Calculated properties

DFT-PBEsol predicts that CaCoNiGe2 (space group I-4m2) has a volume of 15.9 Å³/atom.
rVV10 gives C12H12N2Te2 (space group P-1) (uniaxial [001] strain of +1.5%) a calculated band gap Eg of 1.09 eV.
r2SCAN+D3(BJ) gives C10H10Cl6IN2P (space group C2/m) a ΔHf of -0.25 eV atom⁻¹.
MACE-MPA-0 (machine-learned potential) predicts that PbBeZn2Se4 (space group P3m1) has a lowest optical-branch frequency at the BZ center (negative for an imaginary mode) of 16.06 cm-1.